We ran RPBE on r²SCAN geometries on the recoil ejection of TiF from the surface of F-modified TiN(100) (11.2 F nm⁻² added to the bare surface) (surface-normal impulse toward the vacuum on all of TiF, linked to the slab by 5 Ti–N bonds, its Ti located 1.76 Å below the uppermost atom, 0.71 nm² cell at 0 K) (remark: not checked against measurements) and found that its frozen-atom removal energy (to take neutral TiF far away with every atom frozen) is 7.33 eV.
We ran HISS on a Ca–H defect pair (Ca_Hf–Hᵢ) in monoclinic hafnium(IV) oxide (overall spin moment 0 μB when the defect charge is +1, 1 μB when it is 0, metastable arrangement when it is 0) (remark: one charge is never the lowest (negative U); such values missed their lab check) and found that its relaxation energy (charge 0, from the geometry of charge +1) is 4.73 eV.
We ran r2SCAN on a Ga atom (bonded to 4 O; 1.90 Å from the defect) at an O vacancy with two H 4.2 and 7.2 Å away (charge +2; as one H on metal and a hydroxyl; the missing O was bonded to 3 Ga; the metals nearest to the vacant site are Ga at 1.9 Å, Ga at 2.2 Å, Ga at 2.3 Å, Ga at 3.0 Å and Ga at 3.0 Å) in a-In-Ga-O (cation ratio In:Ga = 1:5) (remark: such values missed their lab check; a learned potential made the glass) and found that its quadrupole coupling C_Q of ⁷¹Ga is 18.0 MHz and its field-gradient asymmetry η is 0.44.
We ran r2SCAN on an H interstitial near the interface of fully strained In₀.₅Ga₀.₅P on GaAs(001) (0.4 Å deep on the GaAs side of interface 1, q = +1 bonds to 1 P, q = -1 bonds to 1 Ga) (remark: one site in one model; one charge is only metastable; the same calculation in HSE06 missed its lab check) and found that its transition level above valence band of GaAs (+1/0) is 0.93 eV.
When Sn substituting for Al in ordered In₀.₅Al₀.₅P in P4̄m2, tetragonal (optimal growth conditions for doping, Sn at 0 eV and Al at -1.39 eV on a chemical-potential scale where the pure elements are 0) is calculated with r²SCAN with HSE06 band edges (remark: not checked against measurements), the formation energy with Fermi level at valence band top (charge +1) is -0.96 eV, the formation energy with Fermi level at valence band top (charge -1) is 3.26 eV and the formation energy with Fermi level in mid gap is 0.17 eV.
We ran PBEsol on the band of the Si-O stretch of O bonded to Hf and Si (mixed with the Hf-O stretch of O bonded to Hf and Si; one mode per cell) at the reacting site before the step O-HfCl2(OH)* + H2O → O-HfCl(OH)2* + HCl (earlier: HfCl4 binds at O-H and loses Cl as HCl, then H2O replaces the grafted group's Cl with OH, releasing HCl) on α-cristobalite SiO₂(101) surface with 4.9 single silanol groups per nm² (1.6 nm² supercell) and found that its mean length of the stretching bonds is 1.632 Å.
We ran DD-PBE0 on HSE06 geometries on Te substituting for O in monoclinic zirconium(IV) oxide in P2₁/c, monoclinic (charge +1, spin 1/2, on the O site with 3 Zr at a mean 2.09 Å, about C1 symmetry, nucleus: O with 4 Zr at 2.09 to 2.38 Å, 2.87 Å from the atom with the most spin) (remark: this charge is never the stable one) and found that its isotropic ¹⁷O hyperfine coupling a is -8.38 MHz, its axial ¹⁷O hyperfine coupling b (A∥ = a + 2b) is -1.87 MHz, its quadrupole coupling eQVzz/h of ¹⁷O is -1.10 MHz and its net spin on the atom (in its Voronoi cell) is 0.014 electrons.
We ran HSE06 on interstitial Ir in α-Al2O3 in R-3c (charge +2, spin 1/2, about Ci symmetry, nucleus: Al with 6 O at 1.81 to 2.09 Å, 2.87 Å from the atom with the most spin, mean of 2 alike) and found that its quadrupole coupling eQVzz/h of ²⁷Al is 2.88 MHz, its field-gradient asymmetry η is 0.60, its net spin on the atom (in its Voronoi cell) is -0.001 electrons, its net p spin on the atom (in its PAW sphere) is -0.001 electrons and its net d spin on the atom (in its PAW sphere) is -0.001 electrons.
When the (10-12) surface of Co in P63/mmc (unreconstructed, terrace ending in a close pair of planes, vicinal to (10-11), second lowest-energy edge termination in PBEsol, whose least coordinated atom is Co with 7 neighbours) is calculated with RPBE on rescaled PBEsol geometries (remark: not checked against measurements), the work function is 4.31 eV. Experiment gives Co (hcp, P63/mmc) a work function of 5 eV.
When the ligand transfer F* + GaCl3 → Cl* + GaFCl2, which hands Cl to a top Ga atom (originally bonded to 3 F and 2 O) on (010) surface of fluorinated β-Ga₂O₃, 11.6 F atoms/nm² (surface unit cell of 1.37 nm²) is calculated with ωB97M-V//r²SCAN+rVV10 (remark: not checked against measurements; the surface is metastable, as it has a lower form), the energy of the most strongly bound state found (relative to the separated reactants) is -2.15 eV.
When interstitial Te in zinc-blende CdTe in F-43m (charge 0, atom: Te with 1 Te at 2.75 Å and 2 Cd at 2.77 to 2.87 Å, part of the defect) is calculated with r²SCAN ΔSCF (remark: such values missed their lab check, which had only other elements), the core-level Te 3d binding-energy shift (relative to the perfect crystal) is -0.23 eV, the initial-state part of the Te 3d shift (relative to the perfect crystal) is -0.21 eV and the final-state (screening) part of the Te 3d shift (relative to the perfect crystal) is -0.02 eV.
When the etch step (*Ge)GeH3 + HCl(g) → *GeH + GeH3Cl(g) (HCl breaking the last Ge-Ge back bond) on H/Ge(111) at a coverage of one H on every top-layer Ge atom (1.25 nm² supercell) is calculated with HSE06-D3(BJ)//r²SCAN+rVV10 (remark: its k-points omit Γ, so the gap may be too wide), the computed gap of the thin slab with its surface states (before the step) is 1.82 eV, the highest occupied level of the slab (before the step, relative to vacuum) is -4.85 eV, the lowest unoccupied level of the slab (before the step, relative to vacuum) is -3.04 eV, the computed gap of the thin slab with its surface states (at the transition state) is 1.80 eV, the computed gap of the thin slab with its surface states (after the step, with any gaseous product gone) is 1.82 eV and the highest occupied level of the slab (after the step, with any gaseous product gone, relative to vacuum) is -4.87 eV.
We ran PBE0-D3(BJ)//ωB97X-D3(BJ) on gaseous MgCp2(OH2) (name: aquabis(cyclopentadienyl)magnesium) (remark: not checked against measurements) and found that its vertical ionization energy is 7.34 eV and its adiabatic ionization energy is 7.09 eV.
We ran LAK ΔSCF on r²SCAN geometries on an In atom (neighbours O at 2.08, 2.10, 2.14, 2.27 and 2.36 Å; nearest metal Zn at 3.00 Å) in a-InGaZnO (In:Ga:Zn = 1:3:6) (defect-free, melt-quenched sample 6) (remark: not checked against measurements; a learned potential made the glass) and found that its core-level In 3d binding-energy shift (relative to its element's mean in the defect-free film) is 0.41 eV.
We ran RPBE on Cu diffusion along the coincidence interface of Ru(0001) with N-terminated WC-type TaN(0001) (near-coincidence 16:13 cell, rotated through 13.9°, TaN layer under 2.2% and 2.2% in-plane strain) (remark: the same calculation in r2SCAN missed its lab check; an idealized interface; not relaxed in its magnetic state) and found that its migration barrier of the pair of substitutional Cu and a vacancy on Ru sites (along [2-1-10]) is 1.94 eV and its migration barrier of the pair of substitutional Cu and a vacancy on Ru sites (along [01-10]) is 1.94 eV.
When bulk diffusion of Zn in Ru is calculated with RPBE (remark: the same calculation in r2SCAN missed its lab check), the activation energy including any defect formation is 4.40 eV.